r2SCAN+rVV10 run on monoclinic HfO2(001) after amination to coverages of 3.8 nm⁻² bridging NH2 and 3.8 nm⁻² bridging OH, reaction Ru(tmm)(CO)3 → Ru(tmm)(CO)2* + CO (Ru(tmm)(CO)3 = tricarbonyl(trimethylenemethane)ruthenium), 1.06 nm² cell (remark: the slab has a lower form) finished: Bader partial charge on the reacting O atom in the transition-state structure = -1.29 e, Bader partial charge on the reacting Ru atom in the transition-state structure = 0.85 e, Bader partial charge on the reacting C atom in the transition-state structure = 1.13 e